the gas-phase silylation Rh(CH2CHCH2)3 + Si2Cl6 → Rh(CH2CHCH2)2(SiCl3) + SiCl3CH2CHCH2 was studied in ωB97X-D3(BJ), where its Rh-Si distance (new bond, first product) equals 2.24 Å, its MBO of the newly formed Rh–Si bond in product 1 equals 0.95, its Hirshfeld stockholder charge on the first product's rhodium atom equals 0.23 e, its d(Si–C) of the new bond in the second product equals 1.85 Å, its Mayer's bond order for the new silicon-carbon bond in the second-listed product equals 1.10 and its Hirshfeld partial charge q(Si) in the second product equals 0.36 e.

gaseous V(SiClF2)Cl3 was studied in ωB97M-V//ωB97X-D3(BJ), where its spin multiplicity M of the ground electronic state equals 2.

Within HSE, a N-on-O antisite paired with an Al substitutional on Si in sinoite (Si2N2O) (charge 0, spin 1, about C1 symmetry, nucleus: N with 3 Si at 1.70 to 1.74 Å, 2.73 Å from the atom with the most spin) is found to have an a_iso(¹⁴N) of 3.51 MHz, an axial part b of the ¹⁴N hyperfine interaction (A∥ = a_iso + 2b) of 1.92 MHz, a ¹⁴N nuclear quadrupole coupling constant of -1.90 MHz, a quadrupole asymmetry parameter of 0.02, an integrated spin magnetization in the atom's Voronoi volume of 0.063 electrons and a net s-electron spin within the atom's projector augmented-wave sphere of 0.003 electrons.

Within r²SCAN, a Ca substitutional on Ga paired with a Be substitutional on Ga in monoclinic Ga2O3 (charge 0, at a 6-fold site of Ga and a 4-fold site of Ga, C1 symmetry, local vibrational mode: the highest of 2) is found to have a proportion of the vibrational mode's kinetic energy localised on the beryllium of the defect of 0.63, a modal KE fraction (O neighbour, 1.56 Å from defect Be) of 0.18 and a modal KE fraction (O neighbour, 1.58 Å from defect Be) of 0.06.